We ran r2SCAN on HSE06 geometries on the B_N defect in h-boron nitride (at the measured lattice, charge +1, spin 1/2, about C1 symmetry, nucleus: B with 2 N at 1.44 to 1.45 Å and 1 B at 1.69 Å, 1.69 Å from the atom with the most spin) (remark: the state is in doubt; in a test radical the isotropic part was over 25% off the all-electron value) and found that its isotropic ¹¹B hyperfine coupling a is -9.57 MHz and its axial ¹¹B hyperfine coupling b (A∥ = a + 2b) is 2.54 MHz.